Simulation summary

We ran GFN1-xTB (tight binding) on orthorhombic ordered W0.25Mo0.75S2 (Imm2) (+2.4% biaxial strain in the (010) plane) (remark: doubtful: it relaxed to a cell whose proportions differ from the given one's by over 8%) and found that its volume is 18.3 Å³/atom. When hexagonal La5In3 (P63/mcm) is calculated with GGA-PBE (remark: doubtful: it relaxed to a cell whose proportions differ from the given one's by over 8%), the volume is 34.1 Å³/atom. When trigonal GePbCSn (P3m1) is calculated with rev-vdW-DF2, the volume is 23.1 Å³/atom. When Cu2Mn2AsSb (P4mm) (+1.2% uniaxial strain along [001]) is calculated with MACE-MPA-0 (machine-learned potential) (remark: not the ground state), the volume is 16.1 Å³/atom.